NiAs-type MgTe (No. 194) ((10-10)-plane biaxial strain: +2%) was studied in BLYP, where its hole effective mass (harmonic mean over directions) equals 0.291 mₑ, its total energy per atom referenced to zero strain equals 5.041 meV/atom and its half-trace of the in-plane stress tensor (compression negative) equals 1.420 GPa.